SnF4(001), reaction Sn(HCOO)2* + F* + HCOOH(g) → Sn(HCOO)3* + HF(g) at a top Sn atom (originally bonded to 6 F), 1.65 nm² cell by RPBE//r2SCAN+rVV10 (remark: not checked against measurements) => reaction energy of the ligand's uptake 0.57 eV
fluorinated m-ZrO2(-111) with 18.0 F/nm², reaction Zr(Me2amd)* + F* + H(Me2amd)(g) → Zr(Me2amd)2* + HF(g) (Me2amd = N,N'-dimethylacetamidinate) at a top Zr atom (originally bonded to 6 F; already out on the surface, 6.4 Å from its lattice site), on a reconstructed surface, cell area 1.33 nm² by RPBE//r2SCAN+rVV10 (remark: not checked against measurements; includes a rearrangement of the surface; the last uptake includes an O atom's return to its site; the surface has many rebuilt forms, and lower ones may exist; the surface is metastable, as it has a lower form) => reaction energy of the ligand's uptake 0.44 eV
(100) surface of HfF4 with one extra HfF4 unit, reaction Hf(OCH3)2* + F* + CH3OH(g) → Hf(OCH3)3* + HF(g) at the added Hf atom (originally bonded to 6 F), cell area 1.52 nm² by ωB97M-V//r2SCAN+rVV10 (remark: not checked against measurements) => reaction energy of the ligand's uptake 0.23 eV
a-SiO2 with 1.4 free OH/nm², reaction Si(acac)2* + Hacac(g) → Si(acac)3* + H* (on O) at a top Si atom (originally bonded to 4 O), cell area 1.45 nm² by RPBE//r2SCAN+rVV10 (remark: not checked against measurements; a state may be metastable; another Si also takes a fifth neighbour, which the equation doesn't show; crowded by its periodic images; one patch of a glass that a learned potential made; the site is in a strained three-membered ring; the surface is metastable, as it has a lower form) => reaction energy of the ligand's uptake 0.27 eV